Task: estimate the r2SCAN+rVV10 result for Bi3Te2Se (P-3m1, trigonal).
Answer: real dielectric function ε1(633 nm) 30 and imaginary dielectric function ε2(633 nm) 32

Task: estimate the r2SCAN meta-GGA result for Ti4AuSbN2 (P-6m2).
Answer: real dielectric function ε1(633 nm) -0.51 and imaginary dielectric function ε2(633 nm) 25

Task: estimate the r2SCAN meta-GGA result for LaInGa (P3m1, trigonal).
Answer: real dielectric function ε1(633 nm) 5.5 and imaginary dielectric function ε2(633 nm) 15

Q: What does r2SCAN meta-GGA give for ZrFe4Au (F-43m, cubic)?
A: The real dielectric function ε1(633 nm) is -5.8 and the imaginary dielectric function ε2(633 nm) is 26.

Q: What does r2SCAN+rVV10 give for Y4CuTeSe2 (P2/m, monoclinic)?
A: The real dielectric function ε1(633 nm) is -0.40 and the imaginary dielectric function ε2(633 nm) is 7.2.

Task: estimate the r2SCAN meta-GGA result for NiRu4Ir4 (I4/mmm, tetragonal).
Answer: real dielectric function ε1(633 nm) -30 and imaginary dielectric function ε2(633 nm) 40

Q: What does r2SCAN meta-GGA give for La5RhZn2 (Pbam, orthorhombic)?
A: The real dielectric function ε1(633 nm) is -6.0 and the imaginary dielectric function ε2(633 nm) is 19.

Task: estimate the r2SCAN meta-GGA result for Y4GaAsS2 (P2/m).
Answer: real dielectric function ε1(633 nm) 2.7 and imaginary dielectric function ε2(633 nm) 8.9

Task: estimate the r2SCAN meta-GGA result for LaPd4In2Sn (R-3m).
Answer: real dielectric function ε1(633 nm) -7.1 and imaginary dielectric function ε2(633 nm) 8.3

Q: What does r2SCAN meta-GGA give for Cu8Zn2Si (C2/m, monoclinic)?
A: The real dielectric function ε1(633 nm) is -14 and the imaginary dielectric function ε2(633 nm) is 5.9.

Q: What does r2SCAN+rVV10 give for Pd2SbTe2 (P63/mmc, hexagonal)?
A: The real dielectric function ε1(633 nm) is -7.8 and the imaginary dielectric function ε2(633 nm) is 21.

Task: estimate the r2SCAN meta-GGA result for LiTaIr2 (Fm-3m, cubic).
Answer: real dielectric function ε1(633 nm) -7.8 and imaginary dielectric function ε2(633 nm) 23

Task: estimate the r2SCAN meta-GGA result for CaSc4Ir5 (P4/mmm, tetragonal).
Answer: real dielectric function ε1(633 nm) -10 and imaginary dielectric function ε2(633 nm) 10

Task: estimate the r2SCAN meta-GGA result for Sr3RhZn (Pmmn, orthorhombic).
Answer: real dielectric function ε1(633 nm) -1.4 and imaginary dielectric function ε2(633 nm) 13

Q: What does r2SCAN meta-GGA give for Mg4NiAg2 (R-3m, rhombohedral)?
A: The real dielectric function ε1(633 nm) is -12 and the imaginary dielectric function ε2(633 nm) is 15.

Task: estimate the r2SCAN+rVV10 result for CsYbAlTe3 (Cmcm, orthorhombic).
Answer: real dielectric function ε1(633 nm) 6.2 and imaginary dielectric function ε2(633 nm) 1.2